Calculated properties

Q: What does r²SCAN+rVV10 give for a shorted capacitor of wurtzite Al0.67Sc0.33N (0001) between Mo(110) electrodes (8 cation planes thick, ordered alloy with zigzag chains of the rarer cation, bcc Mo strained to fit the film, abrupt single-domain model, with Hf in place of all the outermost cations at its top interface, at the top electrode) (remark: this method missed its lab check; includes any change in the interface's bonding)?
A: The Δφ_Bn on switching P from pointing toward the electrode to pointing away from it is -0.10 eV and the effective screening length λ_eff is -0.004 Å.

Q: What does LDA on r²SCAN+rVV10 geometries give for a wurtzite AlN(0001) capacitor with shorted TaC(110) electrodes (sharp-interface monodomain model, 8 cation planes, TaC (NaCl prototype, Fm-3m) strained to the film's in-plane cell) (remark: the same calculation in r2SCAN+rVV10 missed its lab check; an electrode reconstructed; includes any change in the interface's bonding)?
A: The Δφ_Bn on switching P from pointing toward the electrode to pointing away from it is 0.11 eV.

Q: What does r²SCAN+rVV10 give for a ferroelectric Pca2_1 Hf0.5Zr0.5O2(001) film sandwiched between W(110) electrodes under short-circuit conditions (8 cation planes thick, ordered alloy, bcc W strained to fit the film, abrupt single-domain model, polarization counted from cubic fluorite, with Sc in place of all the outermost cations and 1/2 O removed for each outermost cation at its top interface, at the top electrode) (remark: this method missed its lab check; includes any change in the interface's bonding)?
A: The Δφ_Bn on switching P from pointing toward the electrode to pointing away from it is 1.61 eV and the effective screening length λ_eff is 0.148 Å.

Q: What does RPBE on r²SCAN+rVV10 geometries give for (001)-oriented polar orthorhombic Hf0.5Zr0.5O2 (space group Pca2_1) between short-circuited tantalum-terminated TaC(111) electrodes (single-domain ordered-alloy slab with 8 cation planes, rock-salt-structured TaC strained to match it, abrupt contacts, P = 0 for cubic fluorite) (remark: the same calculation in r2SCAN+rVV10 missed its lab check; includes any change in the interface's bonding)?
A: The Δφ_Bn on switching P from pointing toward the electrode to pointing away from it is -0.74 eV.

Task: estimate the r²SCAN+rVV10 result for a ferroelectric Pca2_1 Hf0.5Zr0.5O2(001) film sandwiched between Nb(110) electrodes under short-circuit conditions (single-domain ordered-alloy slab with 8 cation planes, bcc niobium strained to fit it, atomically abrupt interfaces, polarization measured from the cubic fluorite structure) (remark: this method missed its lab check; includes any change in the interface's bonding).
Answer: Δφ_Bn on switching P from pointing toward the electrode to pointing away from it 0.06 eV and effective screening length λ_eff 0.005 Å

Task: estimate the spin-polarized r²SCAN+rVV10 on geometries relaxed without spin result for a (001)-oriented polar orthorhombic Hf0.5Zr0.5O2 film (space group Pca2_1) between two short-circuited RuAl(110) electrodes (8 cation planes thick, ordered alloy, CsCl-type RuAl strained to fit the film, abrupt single-domain model, polarization counted from cubic fluorite, with 1/2 N added for each outermost cation at its top interface, at the bottom electrode) (remark: the same calculation in r2SCAN+rVV10 missed its lab check; includes any change in the interface's bonding).
Answer: Δφ_Bn on switching P from pointing toward the electrode to pointing away from it -0.07 eV

Task: estimate the spin-polarized r²SCAN+rVV10 on geometries relaxed without spin result for a shorted capacitor of polar (Pca21) Hf0.5Zr0.5O2 (001) between Mo(110) electrodes (8 cation planes thick, ordered alloy, bcc Mo strained to fit the film, abrupt single-domain model, polarization counted from cubic fluorite, with Ti in place of the metal of the electrode's first plane at its top interface, at the bottom electrode) (remark: the same calculation in r2SCAN+rVV10 missed its lab check; a band edge is near the Fermi level in r2SCAN+rVV10, so carriers may spill into the film; electrons in the film probably pin an interface's barrier; includes any change in the interface's bonding).
Answer: Δφ_Bn on switching P from pointing toward the electrode to pointing away from it -0.18 eV

Task: estimate the r²SCAN+rVV10 result for a shorted capacitor of wurtzite GaN (0001) between NiO2-ended LaNiO3(001) electrodes (8 cation planes thick, cubic perovskite LaNiO3 strained to fit the film, single domain) (remark: this method missed its lab check; an electrode reconstructed; an interface reacted; sensitive to spin; includes any change in the interface's bonding).
Answer: Δφ_Bn on switching P from pointing toward the electrode to pointing away from it 0.07 eV and effective screening length λ_eff 0.002 Å

Q: What does spin-polarized r²SCAN+rVV10 on geometries relaxed without spin give for a wurtzite ZnO(0001) capacitor with shorted CoAl(110) electrodes (8 cation planes thick, CsCl-type CoAl strained to fit the film, single domain) (remark: the same calculation in r2SCAN+rVV10 missed its lab check; an interface reacted; carriers spilled into the film in r2SCAN+rVV10, so barriers and fields reflect a pinned band edge, not the interface; includes any change in the interface's bonding)?
A: The Δφ_Bn on switching P from pointing toward the electrode to pointing away from it is -1.14 eV.

Q: What does PBEsol on r²SCAN+rVV10 geometries give for a ferroelectric Pca2_1 HfO2(001) film sandwiched between Pd(111) electrodes under short-circuit conditions (thickness 8 cation planes, fcc-Pd strained in plane to the ferroelectric, atomically sharp interfaces, monodomain, polarization with respect to the cubic fluorite phase) (remark: the same calculation in r2SCAN+rVV10 missed its lab check; the electrode is strained by up to 5.3%; an electrode reconstructed; includes any change in the interface's bonding)?
A: The Δφ_Bn on switching P from pointing toward the electrode to pointing away from it is -0.71 eV.

Q: What does LDA on r²SCAN+rVV10 geometries give for a tetragonal PbZr0.5Ti0.5O3(001) thin film (space group P4mm) with nickel (001) top and bottom electrodes shorted together (16 cation planes thick, ending in (Zr,Ti)O2 below and PbO above, ordered alloy, fcc Ni strained to fit the film, single domain, at the bottom electrode) (remark: the same calculation in r2SCAN+rVV10 missed its lab check; an interface reacted; carriers spilled into the film in r2SCAN+rVV10, so barriers and fields reflect a pinned band edge, not the interface; includes any change in the interface's bonding)?
A: The Δφ_Bn on switching P from pointing toward the electrode to pointing away from it is 1.47 eV.

Q: What does LDA on r²SCAN+rVV10 geometries give for a shorted MIM capacitor with a wurtzite Ga0.67Sc0.33N(0001) dielectric and Ta(110) electrodes (8 cation planes, ordered, zigzag minority-cation chains, bcc Ta matched to film, single domain) (remark: the same calculation in r2SCAN+rVV10 missed its lab check; the electrode is strained by up to 6.4%; an interface reacted; rough, as the potential in the film isn't linear; includes any change in the interface's bonding)?
A: The Δφ_Bn on switching P from pointing toward the electrode to pointing away from it is 0.12 eV.

Q: What does PBEsol with a finer k-mesh on r²SCAN+rVV10 geometries give for a shorted capacitor of polar (Pca21) ZrO2 (001) between W(110) electrodes (8 cation planes thick, bcc W strained to fit the film, abrupt single-domain model, polarization counted from cubic fluorite, with 1/2 O removed for each outermost cation at its top interface, at the bottom electrode) (remark: the same calculation in r2SCAN+rVV10 missed its lab check; includes any change in the interface's bonding)?
A: The Δφ_Bn on switching P from pointing toward the electrode to pointing away from it is -0.36 eV.